Calculated properties

With HSE06, we obtain for the complex formed by a lanthanum atom occupying a hafnium lattice site and hydrogen at an interstitial site in monoclinic HfO₂ (charge-state-specific ground-state geometry) (remark: not checked against measurements) a V_rel (q = 0) of 14.3 Å^3, a formation energy sensitivity to equibiaxial tensile strain in the (001) plane for the defect with charge 0, ∂E_form/∂ε of -299 meV/% and a strain derivative of the defect formation energy under uniaxial tension along [100], charge state 0 of -94 meV/%.
Calculations on the complex formed by a sulfur atom occupying an oxygen lattice site and a sulfur atom occupying an oxygen lattice site in α-quartz SiO₂ (charge +1, spin 1/2, about C2 symmetry, nucleus: Si with 3 O at 1.59 to 1.60 Å and 1 S at 2.13 Å, 2.13 Å from the atom with the most spin, mean of 2 alike) with HSE06 yield an integrated spin magnetization in the atom's Voronoi volume of 0.000 electrons, an integrated s spin density inside the atomic PAW sphere of -0.002 electrons and a p-projected spin magnetization within the atom's PAW sphere of -0.002 electrons.
Calculations on a surface Si atom (bonded to H and 3 Si; 1.1 Å below the adsorbate-free surface's top heavy atom) beside reacted EtSH (split into C2H5S (on Si) and H (on Si)) on bare Si(111), with adatoms and rest atoms (2×2) (coverage 0.65 per nm²) with HSE06 ΔSCF on r2SCAN+rVV10 geometries (remark: its lab check passed, but had no case like this; the real surface's full reconstruction is left out; other products may be lower) yield a Si 2p3/2 BE (vs. E_vac of the adsorbate-free surface, one-point calibration to experiment) of 104.33 eV and a ΔBE(Si 2p3/2) vs. the substrate peak of 0.22 eV.
Calculations on the band of the O-H stretch of hydrogen-bonded OH bonded to two Al (the lower in wavenumber of 2 such; one mode per cell) at the reacting site after the step O-H* + Si(nPr)Cl3 → O-Si(nPr)Cl2* + HCl on hydroxylated α-Al2O3(0001), with 15.3 bridging OH per nm² (1.4 nm² cell) with r2SCAN+rVV10 (remark: not checked against measurements; the product may have lower forms) yield an infrared band strength per cell for out-of-plane polarisation of 0.0 km/mol.